Simulation summary

With optB88-vdW, we obtain for Na substituting for vanadium (Na_V) in shcherbinaite (vanadium pentoxide) (1 of 8 replaced) a M_tot per cell of 2.001 μ_B and a largest local magnetic moment (spin contribution) of 0.815 μ_B. Calculations on the (11-20) surface of NaAgCdSe2 (space group P3m1) (8.7 Å film) with hybrid DFT (HSE06) yield a calculated band gap of 2.1 eV. With DFT (r2SCAN), we obtain for Cd2 Cu6 Mg2 Pd1 Pt1 (space group R3m, rhombohedral) a cell volume per atom of 15 Å^3/atom. With BEEF-vdW, we obtain for ordered Zr2.5Ti0.5Sn (space group Pm, monoclinic) a calculated band gap of 0.0 eV. With optPBE-vdW, we obtain for Ag1 Cu3 (space group P4/mmm, tetragonal) (remark: doubtful: it includes the strain energy of another functional's geometry) a heat of formation of 0.1 eV atom⁻¹. With HSE12+SOC, we obtain for Ca2 Cd1 Sb2(100) (space group Cmc21, orthorhombic) (9.2 Å thick film) (remark: doubtful: it includes the strain energy of another functional's geometry) a surface formation energy of 0.8 J/m2. Calculations on a two-dimensional structure of antimony telluride (Sb2Te3) with DFT (PBEsol) yield a calculated max. energy gap near EF of 0.682 eV and a calculated ε(lowest unoccupied) − ε(highest occupied) of 0.682 eV. Calculations on Ge4 Ni1 Pt3 Ti4 (space group P-4m2, tetragonal) with r2SCAN+rVV10 yield a heat of formation of -0.9 eV atom⁻¹. With r2SCAN+D3(BJ)-ATM, we obtain for Al2 As1 Ga1 Sb2(100) (space group I-4m2, tetragonal) (6.4 Å thick film) a calculated band gap of 0.2 eV. With DFT (r2SCAN), we obtain for Al3 Ga1 In1 N7 Y2 (space group Cm, monoclinic) (remark: doubtful) a hole effective mass (harmonic mean over directions) of 4.878 m0. Calculations on As1 Mn1 Se1(001) (space group P21/c, monoclinic) (5.3 Å thick film) with DFT (PBEsol) yield a surface formation energy of 0.7 J/m2. With DFT (r2SCAN), we obtain for the (010) surface of Sc4CN (space group C2/m) (9.7 Å film) a density of electronic states g(E) within roughly 0.2 eV on either side of the Fermi level of 0.766 states/eV per atom. Calculations on Ag1 Sc1 Zn2 (space group F-43m, cubic) with SG4 yield a density of electronic states g(E) within roughly 0.4 eV on either side of the Fermi level of 0.420 states/eV per atom. Calculations on Ga5 Hf1 Ir1 (space group P4/mmm, tetragonal) with LDA+SOC yield a density of electronic states g(E) within roughly 0.4 eV on either side of the Fermi level of 0.377 states/eV per atom. With MS-B86bl, we obtain for the (100) surface of YB2C (space group Pbam) (13.4 Å film) a density of electronic states g(E) within roughly 0.2 eV on either side of the Fermi level of 0.181 states/eV per atom. With PET-OMat-S (machine-learned potential), we obtain for Pb2Sn2SeTe3 (space group Cm) a cell volume per atom of 33 Å^3/atom. With DFT (r2SCAN), we obtain for K1 O5 Ru1 Sr2(010) (space group Immm, orthorhombic) (9.1 Å thick film) (remark: not the ground state) a density of electronic states g(E) within roughly 0.2 eV on either side of the Fermi level of 0.199 states/eV per atom, a spin polarization near the Fermi level of 34.29 % and a largest local magnetic moment (spin contribution) of 1.548 μ_B. With r2SCAN+rVV10, we obtain for Ge1 Ni1 Zr1(100) (space group P4/nmm, tetragonal) (13.3 Å thick film) a WF of 4.1 eV. Calculations on a neutral N interstitial in GaAl2N3 (space group P4/nmm) (48-atom cell, from the pure elements) with DFT (PBEsol) yield a formation energy E_f of 4.2 eV. With DFT (r2SCAN), we obtain for KReClF5 (space group I4mm) a heat of formation of -2.3 eV atom⁻¹. Calculations on L10 CoPt (space group P4/mmm, tetragonal) with PBEsol+DMFT yield a largest local d moment surviving at long times in the paramagnet of 1.409 μ_B, a largest unscreened (instantaneous) d-shell local moment of 1.851 μ_B and a quasiparticle mass enhancement of 3.285. Calculations on Ca2 Sr5 (space group C2/m, monoclinic) with DFT (r2SCAN) yield a density of electronic states g(E) within roughly 0.4 eV on either side of the Fermi level of 1.172 states/eV per atom. Calculations on Ge1 Pd2(101) (space group I4/mmm, tetragonal) (13.3 Å thick film) with sX-LDA (remark: doubtful: it includes the strain energy of another functional's geometry) yield a surface formation energy of 0.9 J/m2. Calculations on Au substituting for Pd (AuPd) in Ba1 Ga2 Pd3 (space group P6/mmm, hexagonal) (1 of 18 replaced) with DFT (r2SCAN) yield a substitutional energy of 0.7 eV. Calculations on Ni9 Ti2 Zr4 (space group Cm, monoclinic) with DFT (r2SCAN) yield a heat of formation of -0.3 eV atom⁻¹. Calculations on a two-dimensional structure of Nb1 S6 Sn2 (space group R-3, rhombohedral) (2-layer) with rMGGAC yield a density of electronic states g(E) within roughly 0.2 eV on either side of the Fermi level of 0.228 states/eV per atom. With r2SCAN+SOC, we obtain for Mo substituting for V (site 1 of 2) in Ta2NbV2N5 (space group P3m1) (1 in 8) a substitutional energy of 1.4 eV. Calculations on a neutral S-site vacancy (VS) (5-fold site) in Ge6 S3 Se1 Te2 (space group P1, triclinic) (24-atom supercell, elemental reference states) with hybrid DFT (HSE06) (remark: doubtful: it includes the strain energy of another functional's geometry) yield a formation energy E_f of 1.6 eV. Calculations on C1 N1 S1 Tl1(010) (space group Pbcm, orthorhombic) (10.0 Å thick film) with TM yield an electron affinity of 3.4 eV. Calculations on Al1 In5 P4 Sb2 (space group Pm, monoclinic) with SG4 yield a heat of formation of -0.1 eV atom⁻¹. With BEEF-vdW, we obtain for trirutile WV2O6 a net magnetic moment μ of 0.4 μB per atom. Calculations on Pb substituting for Nb (PbNb) (site 1 of 3) in C2 N5 Nb6 Ta1 (space group P-6m2, hexagonal) (16.7% Pb doping) with MGGAC yield a density of electronic states g(E) within roughly 0.4 eV on either side of the Fermi level of 0.379 states/eV per atom.